Computed values

Crystal & System & Method & Remark & Result \\
\hline
H-terminated Si(001)-(2×1) under +3.0% biaxial strain & neutral N atom on Si's site, 2.51 nm² surface cell & HSE06-D3(BJ)//r2SCAN+rVV10 & r2SCAN+rVV10 missed its lab check; includes a rearrangement of the surface; its electronic state is in doubt & layer-9-to-top-layer segregation energy, negative values favour segregation -0.93 eV \\
2×1-reconstructed clean Si(001) surface at −3.0% biaxial in-plane strain & neutral Sb atom on Si's site, 2.22 nm² surface cell & RPBE//r2SCAN+rVV10 & r2SCAN+rVV10 missed its lab check; may include the trapping of the dopant's carrier & layer-9-to-top-layer segregation energy, negative values favour segregation -1.77 eV; segregation energy from the ninth to the second atomic layer, negative if favourable -0.56 eV; segregation energy from the ninth to the third atomic layer (between the dimer rows), negative if favourable -0.29 eV; segregation energy from layer 9 to layer 3 (beneath a dimer row), negative if favorable -0.23 eV; ΔE$_{seg}$ (L9 → L4, trough site between dimer rows), <0 favourable -0.29 eV; energy of the atom in the fourth layer under a dimer row relative to the ninth layer -0.14 eV \\
2×1-reconstructed clean Ge(001) surface at −3.0% biaxial in-plane strain & neutral Ga atom on Ge's site, 1.20 nm² surface cell & r2SCAN+rVV10 & this method missed its lab check & layer-9-to-top-layer segregation energy, negative values favour segregation -0.37 eV; segregation energy from the ninth to the second atomic layer, negative if favourable 0.02 eV; segregation energy from the ninth to the third atomic layer (between the dimer rows), negative if favourable -0.11 eV; segregation energy from layer 9 to layer 3 (beneath a dimer row), negative if favorable -0.04 eV; ΔE$_{seg}$ (L9 → L4, trough site between dimer rows), <0 favourable -0.05 eV; energy of the atom in the fourth layer under a dimer row relative to the ninth layer 0.06 eV \\
clean Si(001)-2×1 & neutral Te atom on Si's site, 2.36 nm² cell & RPBE//r2SCAN+rVV10 & r2SCAN+rVV10 missed its lab check; a structure isn't fully relaxed; includes a rearrangement of the surface; may include the trapping of the dopant's carrier & layer-9-to-top-layer segregation energy, negative values favour segregation -3.28 eV; segregation energy from layer 9 to layer 3 (beneath a dimer row), negative if favorable -0.71 eV; energy of the atom in the fourth layer under a dimer row relative to the ninth layer -1.24 eV \\